compound, space group, theory, bulk modulus B [GPa]
La2NiRh3, R-3m, r2SCAN, 137
CoFe4Ge2, #166, r2SCAN, 141
Tm2Zn17, #166, r2SCAN, 98
Ni5Al6, Immm, r2SCAN, 158